PBE+D3(BJ) gives orthorhombic BeBrCl in Ima2 (+2% uniaxial strain along [001], other dimensions held) a strain energy E<sub>s</sub> of 0.234 meV atom⁻¹ and a uniaxial stress σ (positive in tension) of 0.237 GPa.